Simulation summary

We ran HSE06 hybrid DFT on vanadium on the Zr site in zirconium silicate (space group I4<sub>1</sub>/amd) (remark: less sure for a partly filled d or f shell; the host's gap may be too narrow; this method missed its lab check) and found that its E(0/+1) - E<sub>VBM</sub> is 1.09 eV, its E<sub>CBM</sub> - E(0/+1) is 5.37 eV, its E(−1/0) - E<sub>VBM</sub> is 2.41 eV, its E<sub>CBM</sub> - E(−1/0) is 4.05 eV, its E(−2/−1) - E<sub>VBM</sub> is 5.00 eV and its E<sub>CBM</sub> - E(−2/−1) is 1.45 eV.

We ran HSE06 hybrid DFT on a complex of Sn on the Ga site and a vacant Ga site in gallium nitride (global-minimum configuration found for each charge state) (remark: not checked against measurements) and found that its E(−1/0) - E<sub>VBM</sub> is 1.56 eV, its pressure coefficient of ε(0/-1) − E<sub>V</sub> is -2 meV/GPa and its linear pressure coefficient of E<sub>CBM</sub> − ε(0/-1) is 40 meV/GPa.

We ran DD-r2SCAN on a complex of Al on the Zr site and Cl on the O site in m-zirconium dioxide (global-minimum configuration found for each charge state) (remark: not checked against measurements) and found that its E(−1/0) - E<sub>VBM</sub> is 5.55 eV, its pressure coefficient of ε(0/-1) − E<sub>V</sub> is 19 meV/GPa and its linear pressure coefficient of E<sub>CBM</sub> − ε(0/-1) is -17 meV/GPa.

We ran r2SCAN+rVV10 with HSE06 band edges on interstitial Mn in aluminum antimonide (remark: a lower state may be missing; the guest may have taken a host atom's site; spin-orbit coupling matters here, and is left out; less sure for a partly filled d or f shell) and found that its E(−1/+1) - E<sub>VBM</sub> is 1.32 eV and its E<sub>CBM</sub> - E(−1/+1) is 0.44 eV.